{"formula": "cubic Co21Re2B6", "sg": "Fm-3m", "xc": "DFT-PBE", "largest spin moment on one atom [μB]": 1.710}
{"formula": "tetragonal GeZrO4", "sg": "P-4m2", "case": "on the lattice of HfZrO4", "xc": "DFT-PBEsol", "mean distance to the nearest neighbour [Å]": 1.999, "mean distance from the Ge site to its 4 nearest neighbours [Å]": 1.979}
{"formula": "cubic LaSc3", "sg": "Fm-3m", "xc": "DFT-PBE", "density [g/cm³]": 4.121, "mean distance to the nearest neighbour [Å]": 3.297, "lattice constant a [Å]": 7.613, "mean distance from the Sc site to its 8 nearest neighbours [Å]": 3.297}
{"formula": "rhombohedral FeScLa2O6", "sg": "R-3", "case": "at 20 GPa", "xc": "PBE+U", "largest spin moment on one atom [μB]": 3.830}
{"formula": "hexagonal Mo3W4N7", "sg": "P-6m2", "case": "P-6m2 order with 14% unlike pairs", "xc": "revTPSS", "remark": "doubtful: it includes the strain energy of another functional's geometry", "energy relative to the P-6m2 order with 21% unlike pairs [meV/atom]": 4.559}
{"formula": "NaLiTa2O6", "sg": "R3", "xc": "AM05", "remark": "doubtful", "hole mass (harmonic mean over directions) [m_e]": 2.192}
{"formula": "rhombohedral ordered Sc0.5In0.5N", "sg": "R-3m", "case": "at 4 GPa", "xc": "DFT-PBE", "theoretical smallest direct gap [eV]": 2.494}
{"formula": "monoclinic Al2Cr2CdO7", "sg": "C2/c", "xc": "PBE+U", "energy of formation [eV per atom]": -2.51}
{"formula": "monoclinic ordered Ga0.75Al0.25N", "sg": "Pm", "case": "Pm order with 42% unlike pairs", "xc": "GFN1-xTB (tight binding)", "energy relative to the Pm order with 38% unlike pairs [meV/atom]": -3.969}
{"formula": "Ba2SrSi6", "sg": "P-3m1", "case": "+0.75% biaxial strain in the (10-10) plane", "xc": "DFT-PBEsol", "volume [Å³ per atom]": 24.3}
{"formula": "ordered AsSbS1.5Te1.5", "case": "ultrathin sheet", "xc": "DFT-PBE", "electron affinity [eV]": 4.28}
{"formula": "hexagonal BiHg2", "sg": "P6/mmm", "xc": "DFT-PBE", "lowest optical phonon at the zone centre (negative if imaginary) [cm⁻¹]": -25.90}
{"formula": "hexagonal BiTeF", "sg": "P63mc", "xc": "rVV10", "remark": "without LO-TO splitting", "top optical phonon [cm⁻¹]": 202}
{"formula": "tetragonal CuNiCo", "sg": "I4mm", "case": "+0.5% uniaxial strain along [110]", "xc": "EAM (force field)", "volume [Å³ per atom]": 11.3}
{"formula": "orthorhombic W2Ta2C3N", "sg": "Fmm2", "case": "-1.5% biaxial strain in the (001) plane", "xc": "DFT-PBE", "longest distance from N to its first shell of neighbours [Å]": 2.227, "strain normal to the (001) plane [%]": 0.940}
{"formula": "Pd2GeSi", "sg": "Pmn21", "xc": "DFT-PBE", "density of states within about 0.2 eV of the Fermi level [states/eV per atom]": 0.288}